r2SCAN+rVV10 predicts that the etch step *GeCl2 + HCl(g) → *GeCl2-Cl + H (on 1 O) (HCl splitting its H-Cl bond; once the site has reacted with 2 HCl) on clean (110) face of GeO2 in the tetragonal rutile structure (lateral cell size: 1.07 nm²) (remark: sensitive to the slab's thickness) has a Ge-Cl distance at the transition state (a bond that the reaction forms) of 2.59 Å, a scissile Cl–H bond length in the transition structure of 1.56 angstrom and a lower limit for the imaginary reaction-coordinate frequency of the activated complex of 542 cm⁻¹.